formula & symmetry & theory & remark & result \\
\hline
MnGeSi2N5 & P21/m & r2SCAN+rVV10 & - & largest atomic magnetic moment 3.14 μ_B; Js 0.00 T; magnetic energy difference ΔE = E_other − EFM (lowest-energy other order) -137 meV per magnetic atom \\
SrCuCrF6 & P21 & r2SCAN+U & the magnetic order is undecided & largest atomic magnetic moment 2.37 μ_B; Js 0.00 T; magnetic energy difference ΔE = E_other − EFM (lowest-energy other order) -2 meV per magnetic atom \\
Fe₁₁O₁₂ & P-1, triclinic & r2SCAN+U & - & largest atomic magnetic moment 3.88 μ_B; Js 0.00 T; magnetic energy difference ΔE = E_other − EFM (lowest-energy other order) -52 meV per magnetic atom \\
RuNb2O5 & C2/m & r²SCAN & the magnetic order is undecided & largest atomic magnetic moment 0.05 μ_B; Js 0.00 T; unsigned degree of spin polarisation at EF 0.00 %; magnetic energy difference ΔE = E_other − EFM (lowest-energy other order) 0.0 meV per magnetic atom \\